H interstitial near the interface between HfO2 and Ga-terminated GaAs(001) (0.1 Å into the amorphous HfO2 from interface 2, the lower cation-terminated (001) face of GaAs against HfO2, bonded to 1 O at charge +1, bonded to 1 Ga + 1 Hf at charge -1) was studied in r²SCAN (remark: one site in one model; a metastable level in HSE06; the H stays a proton, with its electrons on the stack's own atoms; the same calculation in HSE06 missed its lab check), where its (0/-1) charge transition level above the VBM of GaAs equals 0.24 eV. Within HSE06, H interstitial near the interface between Al2O3 and As-terminated GaAs(001) (4.4 Å into the amorphous Al2O3 from interface 1, the upper As-terminated (001) face of GaAs against Al2O3, bonded to 1 O at charge +1, bonded to 1 Al at charge -1) (remark: one site in one model; its depth differs with its charge; this method missed its lab check) is found to have a (+1/-1) charge transition level above the VBM of GaAs of 0.17 eV, a trap depth below the GaAs conduction band edge, +1/-1 transition of 1.08 eV, an ε(+1/-1) − E_VBM, a-Al2O3 of 4.08 eV and an energy from the +1/-1 transition level up to the amorphous Al2O3 CBM of 1.35 eV. Within r²SCAN, an As vacancy near the interface of pseudomorphic In0.5Ga0.5P on GaAs(001) (4.9 Å into the GaAs from interface 1, at a site bonded to 4 Ga) (remark: one site in one model; a metastable level in HSE06; the same calculation in HSE06 missed its lab check) is found to have a (+1/0) charge transition level above the VBM of GaAs of 0.48 eV and a (0/-1) charge transition level above the VBM of GaAs of 0.45 eV.